[r2SCAN+rVV10] Br-substituted H/4H-SiC(0001) (one H atop each outermost Si, 12.2 H per nm² replaced), simulation cell with a 0.98 nm² cross-section parallel to the surface (remark: a rebuilt layer, which a real surface needn't reach; on the hexagonally stacked one of this polytype's two terraces): ⟨q_Bader⟩ before modification, surface Si sites taking up 1 added Br = 2.87 e, final-state mean Bader charge of surface silicon bonded to 1 added Br = 2.86 e, mean d(Si–C) of intact back bonds, pre-modification, surface Si receiving 1 added Br = 1.879 Å, average length of the unbroken Si–C back bonds after surface modification, for surface Si atoms with 1 added Br attached = 1.881 Å